{"compound": "Cl-covered α-cristobalite SiO2(101) (Cl coverage 4.9 nm⁻²)", "system": "reaction Ru(tmm)(CO)3 → Ru(tmm)(CO)2* + CO (Ru(tmm)(CO)3 = tricarbonyl(trimethylenemethane)ruthenium), A = 1.63 nm², P = 10 Pa", "method": "transition-state theory on rev-vdW-DF2//r2SCAN+rVV10", "remark": "this method missed its lab check on sticking probabilities", "Arrhenius parameter E_a for the rate constant from the adsorbed state at 250 °C [eV]": 1.80, "base-10 logarithm of the unimolecular rate constant from the adsorbed state in s⁻¹ at 250 °C": -3.1, "common logarithm of the rate coefficient for the reverse process (per second) at 250 °C": 10.6, "log10 of the reactive sticking probability at 250 °C": -17.9}
{"compound": "Ni_Ir defect 2.3 Å beneath the Al/Ir-terminated (110) surface of IrAl", "method": "rev-vdW-DF2", "height h of Ni above the top atoms of the bare surface [Å]": -2.35, "Ni displacement from the ideal lattice site [Å]": 0.00, "minimum Ni–Al interatomic distance [Å]": 2.51, "minimum Ni–Ir interatomic distance [Å]": 2.96, "Bader effective charge of Ni [e]": -0.73, "greatest distance moved by a host atom [Å]": 0.03}
{"compound": "interstitial F in a stack of monoclinic HfO2(010) between TiN(001) electrodes", "system": "9.2 Å from the electrode's outer plane at interface 1, in the monoclinic HfO2, 9.4×10¹³ per cm²", "method": "LAK", "remark": "one site in one model; the defect moves or rebonds away from this site; includes a wider rearrangement of the stack; only one void was searched; not checked against measurements", "formation energy at the metal gate Fermi level, chemical potential from F2 molecules [eV]": -3.53}
{"compound": "AlN(0001) with a mixed 3:1 NH2:NH3 termination, one group on every top Al atom", "system": "reaction Hacac → C5H7O2* + H* (Hacac = acetylacetone (enol)), 1.00 nm² of surface per supercell", "method": "rev-vdW-DF2//r2SCAN+rVV10", "remark": "not checked against measurements; the polar slab has an unscreened field", "reaction energy to the adsorbed products, relative to the separated reactants [eV]": -0.48}
{"compound": "sinoite (disilicon dinitride oxide)", "system": "O antisite on the N site neighboring the H interstitial, charge +1, spin 1/2, about C1 symmetry, nucleus: O with 2 Si at 1.61 to 1.62 Å, 2.42 Å from the atom with the most spin", "method": "DD-PBE0 on HSE06 geometries", "remark": "this charge is never the stable one", "¹⁷O isotropic hyperfine coupling constant [MHz]": -17.1, "b(¹⁷O) in A∥ = a + 2b [MHz]": -3.77, "¹⁷O C_Q [MHz]": -5.39, "site spin magnetisation (Voronoi-cell integration) [electrons]": 0.021}
{"compound": "aqueous oxidation of the Si-H bond of Si-H on the dimer of a nine-atom cage cut from Si(100) and capped with H (a cluster model of silicon) by peracetic acid", "system": "oxidation by a one-step mechanism, 1 mol dm⁻³ etchant, 3 explicit water molecules added", "method": "PBE0-D3(BJ)/SMD//B3LYP-D4", "remark": "this method missed its lab check; the change with temperature is unreliable; B3LYP-D4 and ωB97M-V disagree, so the saddle may be misplaced", "log10 of the per-bond transition state theory rate in s⁻¹ at 80 °C in 1 M etchant": -4.4}
{"compound": "the reaction AlCl* + H* → Al* + HCl* on Co(0001)", "method": "rev-vdW-DF2", "remark": "this method puts whole depositions too far uphill", "ΔE of reaction with adsorbates at infinite separation [eV]": 2.26}
{"compound": "tetragonal (P42/nmc) ZrO2:La with La at a cation-site fraction of 6.25% and compensating V_O at an O-site fraction of 1.56%", "system": "coherent with the (111) plane of the polar phase at -3% biaxial strain, in its own most stable orientation, one SQS supercell (Zr30La2O63)", "method": "LDA", "remark": "the same calculation in r2SCAN+rVV10 missed its lab check; functionals disagree widely", "one third of the trace of the static dielectric tensor at fixed strain": 38.3, "out-of-plane static permittivity at fixed strain, fourfold axis about 55° from the film normal": 50.8, "smallest principal component of the clamped static dielectric tensor": 22.3, "middle principal static relative permittivity at fixed strain": 33.0, "highest principal component of the static clamped-strain permittivity": 59.6}
{"compound": "the gas-phase abstraction RuOF4 + SiCl3 → RuOF3 + SiCl3F", "method": "collision theory for hard spheres 5 Å across", "remark": "not checked against measurements; no saddle was found, and the real rate may be far lower", "log10 of the upper-bound bimolecular rate constant in cm³/(molecule·s) at 100 °C (high-pressure limit)": -9.6, "log10 of the upper-bound bimolecular rate constant in cm³/(molecule·s) at 200 °C (high-pressure limit)": -9.6, "log10 of the upper-bound bimolecular rate constant in cm³/(molecule·s) at 300 °C (high-pressure limit)": -9.5, "log10 of the upper-bound bimolecular rate constant in cm³/(molecule·s) at 400 °C (high-pressure limit)": -9.5}
{"compound": "amorphous In-Ga-Zn oxide (In:Ga:Zn = 2:1:1)", "system": "O atom (bonded to 2 In and 1 Ga; 1.77 Å from the defect) at interstitial H (charge -1; as a hydroxyl; nearest metals In at 2.5 Å, Zn at 2.5 Å, In at 2.6 Å, In at 2.6 Å and Zn at 2.7 Å)", "method": "r2SCAN", "remark": "not checked against measurements; a learned potential made the glass; metals trap two of the electrons, and in HSE06 such forms are almost never as stable as charge +1; without the cell's charged background, about 0.2 eV higher per unit of positive charge; with the core hole its sign may differ", "initial-state O 1s core-level shift (CLS) from the mean O binding energy in the defect-free film [eV]": 0.31, "initial-state O 1s core-level binding energy shift relative to the same atom in the defect-free structure [eV]": 0.21}
{"compound": "process e⁻ + GeH(OH)2 → GeH(OH)⁻ + OH (DEA, gas phase)", "method": "r2SCAN-D4//ωB97X-D3(BJ)", "remark": "not checked against measurements", "E_th (thermochemical, 0 K) [eV]": 2.15}
{"compound": "clean Al(111) surface", "system": "N atom (bonded to 3 Al of the surface) of adsorbed atomic N, θ = 0.91 nm⁻²", "method": "RPBE ΔSCF on r2SCAN+rVV10 geometries", "remark": "its lab check passed, but had no case like this", "N 1s XPS peak position on a Fermi-referenced binding-energy scale calibrated with one measured line [eV]": 395.60}
{"compound": "amorphous In-Ga-Zn oxide (In:Ga:Zn = 1:4:1)", "system": "Ga atom (bonded to 4 O at 1.83 to 1.89 Å) (the highest in coupling of 3 such), defect-free, quenched sample 2", "method": "HSE06 on r2SCAN geometries", "remark": "such values missed their lab check; a learned potential made the glass", "nuclear quadrupole coupling constant C_Q of ⁷¹Ga [MHz]": 26.1}
{"compound": "polar orthorhombic Hf0.5Zr0.5O2 (space group Pca2_1) with 6.25% of the cations replaced by Gd and 6.25% by Ta", "system": "stress-free, one SQS (Hf14Zr14Gd2Ta2O64), homogeneous switching, polar layers become spacers and spacers become polar", "method": "PBEsol", "remark": "not checked against measurements; another path to the same state is lower", "polarisation switching barrier [meV per formula unit]": 84.1}
{"compound": "first transition state in the aqueous cleavage of the Si-N bond of Si(NH2)2-NH in the ring Si(NH2)2NH(SiH2NH)2 (a cluster model of silicon nitride) by OH⁻", "system": "3 further explicit waters, etchant at 1 mol/L, associative path; at this point: Si-O forms", "method": "B3LYP-D4/C-PCM", "distance between the central Si and the leaving N [Å]": 1.737, "modulus of the imaginary frequency ω_i [1/cm]": 132, "length of the partially formed Si-O bond [Å]": 2.537, "∠(forming bond, bond to LG) [deg]": 79}
{"compound": "InP", "space_group": "F-43m", "system": "30° Shockley partial, Burgers vector 1/6⟨112⟩, line along ⟨110⟩, glide plane (111), core structure: glide set, unreconstructed, dipole array with cores 20 Å apart", "method": "dielectric-dependent r2SCAN hybrid on r2SCAN geometries", "remark": "the same calculation in r2SCAN missed its lab check; the cell has little or no gap, so it may not be converged; the structures' cores lie at unlike spacings", "relative core energy ΔE_core (vs the r2SCAN ground-state core, mean of In and P cores) [eV/Å]": 0.075}
{"compound": "the gas-phase dissociative electron attachment e⁻ + VCl3I → VCl3 + I⁻", "method": "PBE0-D3(BJ)//ωB97X-D3(BJ)", "remark": "not checked against measurements", "E_th (thermochemical, 0 K) [eV]": -1.25}
{"compound": "amorphous In-Ga-Zn-O (In:Ga:Zn = 10:1:1)", "system": "O atom (bonded to 3 In and 1 Zn; 3.89 Å from the defect) at interstitial H (charge +1; as a hydroxyl; nearest metals Zn at 2.2 Å, In at 2.5 Å, In at 2.6 Å, In at 2.7 Å and In at 2.9 Å)", "method": "r2SCAN", "remark": "such values missed their lab check; a learned potential made the glass", "¹⁷O quadrupole coupling constant (C_Q) [MHz]": 2.93, "η_Q": 0.62}
{"compound": "O-site F dopant in amorphous InGaZnO (In/Ga/Zn = 1/1/2)", "system": "3-fold O site, pre-defect distances 1.80/1.88 Å to Ga and 1.96 Å to Zn", "method": "r2SCAN", "remark": "a learned potential made the glass; not checked against measurements; one site in one model", "O vacancy filling energy relative to ½F2 (q = 0 empty, q = +1 filled, E_F at the CBM, negative if exothermic) [eV]": -4.29, "O vacancy filling energy relative to ½F2 (q = +2 empty, q = +1 filled, E_F at the CBM, negative if exothermic) [eV]": -4.08}
{"compound": "bixbyite diindium trioxide", "system": "In-site Zn neighboring a vacant O site, +1 charge state, on the indium site with 6 oxygen neighbors between 2.13 and 2.23 Å", "method": "r2SCAN", "net atomic charge from Bader analysis for one In atom 4.0 Å from the center of the defect [e]": 1.93, "net atomic charge from Bader analysis for one In atom 4.1 Å from the center of the defect [e]": 1.94, "net atomic charge from Bader analysis for one In atom 4.2 Å from the center of the defect [e]": 1.95, "net atomic charge from Bader analysis for one O atom 5.2 Å from the center of the defect [e]": -1.28}
{"compound": "gas-phase dissociative ionization e⁻ + MoCpCl(CO) → MoCp(CO)⁺ + Cl + 2 e⁻", "method": "r2SCAN-D4//ωB97X-D3(BJ)", "remark": "not checked against measurements", "E_th (thermochemical, 0 K) [eV]": 11.09}
{"compound": "Re3N", "space_group": "P-6m2, #187", "method": "PBEsol + Boltzmann transport", "remark": "the same calculation in r2SCAN missed its lab check", "ρ_a(373 K), phonon-limited [μΩ-cm]": 20.7, "ρ_ph along the c axis at 373 K [μΩ-cm]": 12.8, "directionally averaged electron-phonon resistivity at 373 K [μΩ-cm]": 17.1}
{"compound": "bare Ru(0001)", "system": "reaction Me* → CH2* + H* (ligand's decomposition on a metal; following CH4 → Me* + H), 1.01 nm² cell", "method": "transition-state theory on rev-vdW-DF2//r2SCAN+rVV10", "lg(k/s⁻¹) at 100 °C": 8.5, "lg(k/s⁻¹) at 200 °C": 9.4, "lg(k/s⁻¹) at 300 °C": 10.0, "lg(k/s⁻¹) at 400 °C": 10.4}
{"compound": "neutral Ni atom interacting with a neutral Pt atom in vacuum", "system": "lowest state identified, atoms colliding head-on, vs. initial relative kinetic energy", "method": "scalar-relativistic MP2", "remark": "not checked against measurements; lacks spin-orbit coupling, which matters here; less sure, as one determinant describes the pair poorly; far from CCSD(T), as second order isn't enough", "minimum internuclear distance at a collision energy of 10 eV [Å]": 1.509}